Calculated properties

formula  symmetry  system  functional  remark  result
amorphous indium gallium zinc oxide with an atomic ratio of In:Ga:Zn = 5:1:6  -  O atom (bonded to 4 Zn; 3.14 Å from the defect) at interstitial H (charge -1; as a hydroxyl; nearest metals In at 2.7 Å, Zn at 2.7 Å, Ga at 2.8 Å, Zn at 2.8 Å and Zn at 3.3 Å)  HSE06 on r²SCAN geometries  such values missed their lab check; a learned potential made the glass; it may ionize in a larger cell; metals trap two of the electrons, and in HSE06 such forms are almost never as stable as charge +1  electric quadrupole coupling constant C_Q of the O-17 nucleus 3.25 MHz
amorphous indium gallium zinc oxide with an atomic ratio of In:Ga:Zn = 1:3:2  -  metal atom (of those within 4 Å) whose 1s level changes most at an O vacancy (charge +2)  r²SCAN ΔSCF  not checked against measurements; a learned potential made the glass; without the cell's charged background, about 0.2 eV higher per unit of positive charge; some sites include a lasting rearrangement of the glass  Ga 2p ⟨ΔEb⟩ over 14 Ga sites (zero at the mean Ga binding energy of the film without defects) 0.56 eV; Ga 2p BE shift vs. the defect-free film's Ga mean (lowest of 14 Ga sites) 0.16 eV; ΔBE(Ga 2p) relative to the Ga mean in the defect-free film (max of 14 Ga sites) 0.84 eV; In 3d ⟨ΔEb⟩ over 6 In sites (zero at the mean In binding energy of the film without defects) 0.31 eV; In 3d BE shift vs. the defect-free film's In mean (lowest of 6 In sites) -0.46 eV; ΔBE(In 3d) relative to the In mean in the defect-free film (max of 6 In sites) 0.81 eV
elementary step NH3* → NH2* + H* on CH2CHCH2-covered Ru(0001) with 2.9 preadsorbed CH2CHCH2 per nm²  -  A = 1.02 nm²  rev-vdW-DF2  -  breaking N-H bond distance at the TS 1.55 angstrom; imaginary frequency of the transition state (magnitude, rigid slab) 1083 cm-1; net adsorbate charge at the transition state from Bader analysis -0.31 e; ΔE_ZPE‡ for the forward reaction -0.28 eV
fcc Rh Σ3(112)[1-10] symmetric tilt GB with Zn solute  -  substitutional solute on the Rh site, 5.65 atoms nm⁻²  r2SCAN  -  shortest Zn–Rh interatomic distance 2.56 angstrom; shortest Zn-Zn contact 2.69 angstrom; QTAIM (Bader) atomic charge of the Zn solute 0.42 e; increase in normal expansion over the pure, solute-free grain boundary -0.06 angstrom
TaN  P-62m, hexagonal  interstitial S atom, minimum-energy configuration, S uptake from S2 gas  RPBE on rescaled r²SCAN geometries  not checked against measurements; the small cell strains the interstitial, raising its energy  E_sol (no ZPE) 3.94 eV; solution energy with zero-point vibrational energy (ZPVE) evaluated at the r2SCAN level 4.01 eV
HCOOH* → COOH* + H* on Cp-precovered Ir(211) (1.6 Cp/nm²)  -  A = 1.82 nm²  rev-vdW-DF2  this method missed its lab check on clean surfaces' barriers  activation energy from the adsorbed reactant 0.16 eV; Ea,rev (from separately adsorbed products) 1.27 eV
Pd2Al3  P-3m1, trigonal  isolated [10-10] wire in vacuum, 0.44 nm in diameter,, periodic Al4Pd3 cell of 7 atoms, current parallel to the wire, at 300 K  r2SCAN  not checked against measurements; partly reconstructed from the ideal cut; magnetic here, unlike the bulk, perhaps spuriously; another spin state competes  ballistic conductance for a Fermi level shift of -0.2 eV 1.01 G₀; ballistic conductance for a Fermi level shift of -0.1 eV 1.20 G₀; ballistic conductance for a Fermi level shift of +0.1 eV 1.69 G₀; ballistic conductance for a Fermi level shift of +0.2 eV 1.49 G₀
bare wurtzite ZnO(10-10)  -  C atom (in CH3; bonded to 3 H, and to Zn of the surface; one of 2 alike) of the adsorbed product of the step AlMe2* → AlMe* + Me* (earlier: AlMe3 monomer dissociates at its bond to Me), coverage 0.75 per nm²  HSE06 ΔSCF on r²SCAN+rVV10 geometries  its lab check passed, but had no case like this; the product may have lower forms  binding energy Eb of the carbon 1s level with respect to the vacuum level of the surface without adsorbates (calibrated to one measured line) 287.61 eV
MgO  Fm-3m  Ga on Mg's site next to a vacancy of O, charge +1, atom: Ga with 5 O at 2.13 to 2.22 Å, part of the defect  PBEsol ΔSCF on r²SCAN geometries  such values missed their lab check, which had only other elements  Ga 2p XPS chemical shift vs. Ga on the Mg site (q = +1) -0.58 eV
initially clean Cu(110) with 8.4 N atoms added per nm²  -  recoil ejection of N from the surface, 0.72 nm² slab at 0 K, outermost N with 4 bonds to substrate Cu, launched at 6.308 eV along the outward normal, single run  r²SCAN molecular dynamics  -  upward displacement of the N atom at 5.92 fs 0.54 angstrom; upward displacement of the N atom at 12.81 fs 1.07 angstrom; upward displacement of the N atom at 20.25 fs 1.50 angstrom; upward displacement of the N atom at 32.56 fs 2.03 angstrom; upward displacement of the N atom at 47.75 fs 2.56 angstrom; upward displacement of the N atom at 64.55 fs 3.08 angstrom
borosilicate glass (BSG) with 4 B atoms per 15 Si atoms (Si30B8O72 cell)  -  one triplet O2 molecule, site of lowest insertion energy in one supercell, nearest atom of the unperturbed glass 3.15 Å from its center, tightest contact O–O 3.18 Å  PBE0-D3(BJ) on r²SCAN+rVV10 geometries  not checked against measurements; the glass is a bond-switching model; the search can miss sites where the gas takes an electron or reacts  solution energy (relative to the free gas, negative if bound) -0.24 eV
hexagonal La2O3  -  substitutional F impurity at the O site next to a substitutional Hf impurity at the La site, charge -1, spin 1/2, on the O site with 6 La at a mean 2.73 Å, about C1 symmetry, nucleus: La with 7 O at 2.39 to 2.99 Å, 3.75 Å from the atom with the most spin  HSE06  the cell is far too small for this state; the isotropic part lacks core polarization  smallest-magnitude principal value of the HFC tensor A(¹³⁹La) 12.9 MHz; intermediate-magnitude principal value of the ¹³⁹La hyperfine tensor 13.2 MHz; eigenvalue of the ¹³⁹La hyperfine interaction tensor with the largest absolute value 40.5 MHz
bare Si0.5Ge0.5(100) in the p(2×2) buckled-dimer reconstruction  -  etch step CH2F2(g) → CH2F (on 1 Ge) + F (on 1 Si) (CH2F2 breaking its C-F bond), in-plane cell area of 1.22 nm²  RPBE//r²SCAN+rVV10  not checked against measurements; one random arrangement of the alloy  activation energy Ea with respect to the adsorbed reactant state 0.51 eV; transition-state energy relative to the separated reactants 0.70 eV; reverse activation energy 2.51 eV; overall energy barrier (largest rise from any state to a later one) 0.70 eV
(110)-oriented InP with a clean surface  -  etch step *InF + F2(g) → *InF-F + F (on 1 P), where F is shared with In (F2 splitting its F-F bond; once the site has reacted with 1 F2), cell area 1.47 nm²  r²SCAN+rVV10  not checked against measurements  E_ads before reaction (negative = bound) -0.24 eV; reaction energy referenced to the separated reactants -6.00 eV
reaction SiHCl3* → SiHCl2* + Cl* on Si-terminated NbSi2(10-12) precovered with 7.8 CH3 per nm²  -  A = 1.53 nm²  rev-vdW-DF2  this method missed its lab check on clean surfaces' barriers; the surface itself rearranges; the barrier may be too high, as the path starts above the reactants' lowest state; the layer rearranges into a higher form than its reference, and a lower one may exist; may include a further rebuilding of the surface; the barrier may be too low, as DFT didn't follow the whole path  activation energy from the adsorbed reactant 2.47 eV; Ea,rev (from separately adsorbed products) 2.76 eV
gaseous Co(CO)(NO)(PMe3)  -  name: carbonyl(nitrosyl)(trimethylphosphine)cobalt  binary-encounter-Bethe (BEB) theory on G0W0 levels//ωB97X-D3(BJ)  not checked against measurements; spin-contaminated  electron collisional ionisation rate coefficient in a Maxwellian plasma with kT_e = 2 eV 1e-15 m³/s; electron collisional ionisation rate coefficient in a Maxwellian plasma with kT_e = 3 eV 6e-15 m³/s; electron collisional ionisation rate coefficient in a Maxwellian plasma with kT_e = 5 eV 3.2e-14 m³/s; electron collisional ionisation rate coefficient in a Maxwellian plasma with kT_e = 10 eV 1.6e-13 m³/s
amorphous indium gallium oxide with an atomic In:Ga ratio of 1:2  -  In atom (bonded to 5 O at 2.06 to 2.60 Å), undefected host, quenched structure no. 4  LAK on r²SCAN geometries  such values missed their lab check, which had only other elements; a learned potential made the glass  ¹¹⁵In quadrupolar coupling constant C_Q -186 MHz
m-HfO2  -  substitutional Sn impurity at the Hf site next to a substitutional Y impurity at the Hf site, charge 0, spin 1/2, about C1 symmetry, nucleus: O with 1 Sn at 2.01 Å, 1 Hf at 2.10 Å, 1 O at 2.23 Å and 1 Y at 2.39 Å, 2.23 Å from the atom with the most spin  HSE06  -  Np↑ − Np↓ in the atom's PAW sphere 0.307 electrons
Al0.67Sc0.33N:Y (16.7 cat%), layered hexagonal structure with the layers fixed flat  -  in-plane cell vectors of the wurtzite phase's (0001) plane scaled by -1% biaxial strain, one special quasi-random Al24Sc16Y8N48 cell  r²SCAN+rVV10  -  mean atomic charge of Al from Bader analysis 2.50 e; mean atomic charge of Sc from Bader analysis 1.86 e; mean atomic charge of Y from Bader analysis 1.94 e; mean atomic charge of N from Bader analysis -2.19 e
HfZrO4  Pc, monoclinic  substitutional Ga impurity at the Hf site next to a substitutional N impurity at the O site, polar orthorhombic phase, Hf and Zr in alternate (001) planes, charge +3, at a 3-fold site of O, C1 symmetry, local vibrational mode: the 2nd highest of 2 found about its light atoms, an asymmetric O-N-O stretch  r2SCAN  further local modes may be missing  proportion of the vibrational mode's kinetic energy localised on the nitrogen of the defect 0.61; fractional contribution to the kinetic energy of the mode from one oxygen atom located 1.36 Å from the defect nitrogen 0.26; fractional contribution to the kinetic energy of the mode from one oxygen atom located 1.31 Å from the defect nitrogen 0.09
Si(100)-(2×1) with every dimer capped by one OH and one H, the OH groups aligned on one side of the row  -  F atom (bonded to Si of the surface; one of 2 alike) of reacted SF4 (split into F2S (with no bond to the surface) and 2 × F (on Si)), surface coverage 0.85 nm⁻²  PBEsol ΔSCF on r²SCAN+rVV10 geometries  not checked against measurements; the surface is metastable, as it has a lower form; other products may be lower  ΔBE F 1s vs. gaseous SF4 reference averaged over 4 F atoms bonded to S -3.60 eV
clean zincblende ZnS(110)  -  etch step *Zn + *SH + HCl(g) → *Zn-Cl + H2S(g) (HCl turning SH into H2S; once the site has reacted with 1 HCl), cell area 1.22 nm²  HSE06-D3(BJ)//r²SCAN+rVV10  not checked against measurements  E_ads before reaction (negative = bound) -0.68 eV; ΔE_rxn (separated reactants → separated products) 0.41 eV
amorphous Al2O3 on an amorphous In3GaZn2O8 substrate  -  added S atom (bonded to 4 Al at 2.33 to 2.45 Å; 0.4 Å into the amorphous Al2O3 from the interface) at an O vacancy with added S (charge 0; 0.4 Å into the amorphous Al2O3 from the interface) in a stack  r²SCAN ΔSCF on HSE06 geometries  atoms' shifts narrowly missed their lab check; one small model of the interface; includes a wider rearrangement of the stack  core-level S 2p3/2 binding energy (on a scale that puts the mean O 1s line of the amorphous Al2O3 at 531 eV, calibrated to one measured line of each element) 160.65 eV
thermal ALD of Pt on Pt(111) from Pt(MeCp)(CH3)3, then NH3, then H2  -  doses: 10 Pa for 2 s then 100 Pa for 10 s then 100 Pa for 10 s, with 5 s purges  a mean-field microkinetic model on RPBE//rev-vdW-DF2 (worse than guessing on published processes)  this model missed its lab check; the model has no sink for the precursor's carbon, so any that stays limits growth; no growth of Pt; that may be false, as this functional puts deposition too far uphill  net per-cycle Pt growth at 100 °C 0.00 atoms/nm²; net per-cycle Pt growth at 200 °C 0.00 atoms/nm²; net per-cycle Pt growth at 300 °C 0.00 atoms/nm²; net per-cycle Pt growth at 400 °C 0.00 atoms/nm²